1. MoNiPd (space group Imm2, No. 44): r²SCAN formation energy -0.02 eV/atom
2. TiV4W (space group F-43m, No. 216): r²SCAN (remark: metallic, and in good metals electrons carry most of the heat) bulk over shear modulus 5.92, longitudinal sound speed 5.43 km/s, transverse sound speed 2.01 km/s, mean sound speed 2.29 km/s, Debye temperature 281 K, minimum lattice thermal conductivity 0.89 W/(m K)
3. Na2ThGeS4 (space group P2/m): r2SCAN shifted to the HSE06 gap computed onset above band gap 0.76 eV, onset of direct absorption at 10 per μm 3.34 eV, direct absorption at 589 nm 0.00 per μm, efficiency of an ideal solar cell 0.5 μm thick by direct absorption 4.4 %
4. LiYAs2O7 (space group C2, No. 5): r²SCAN electron effective mass 0.56 m_e
5. Li3LaSb2 (space group P-3m1, No. 164): r²SCAN mean Bader charge (Li) 0.86 e, mean Bader charge (La) 1.60 e, mean Bader charge (Sb) -2.09 e
6. SrBi2As2 (space group R-3m): r2SCAN+rVV10 plasma frequency 3.96 eV, rms Fermi velocity 7.80 ×10⁵ m/s, resistivity times mean free path 25.4 ×10⁻¹⁶ Ω m², lowest plasma frequency 1.43 eV, highest plasma frequency 4.75 eV, resistivity times mean free path along best axis 18.0 ×10⁻¹⁶ Ω m²
7. Tl3TcBr7 (space group Cm, No. 8): r2SCAN+rVV10 formation energy -0.76 eV/atom
8. SnTe2 (space group P21/m, No. 11): r2SCAN+rVV10 states at the Fermi level per eV per atom of its element (Sn 5s) 0.070, states at the Fermi level per eV per atom of its element (Sn 5p) 0.057, states at the Fermi level per eV per atom of its element (Te 5s) 0.009, states at the Fermi level per eV per atom of its element (Te 5p) 0.21
9. Y2PdAl (space group P4/mmm): r²SCAN (remark: metallic, and in good metals electrons carry most of the heat) bulk over shear modulus 2.46, longitudinal sound speed 4.54 km/s, transverse sound speed 2.33 km/s, mean sound speed 2.61 km/s, Debye temperature 275 K, minimum lattice thermal conductivity 0.64 W/(m K)
10. TaPd5Pt2 (space group Pbam, No. 55): r²SCAN resistivity times mean free path along worst axis 20.3 ×10⁻¹⁶ Ω m²
11. RhTi6S12 (space group C2/m, No. 12): r²SCAN volume 18.2 Å³/atom
12. Rb2ZrMo3O12 (space group C2/c, No. 15): r2SCAN shifted to the HSE06 gap refractive index at 589 nm (along c) 1.86, refractive index at 589 nm (along b) 1.90, refractive index at 589 nm (perpendicular to the bc plane) 1.93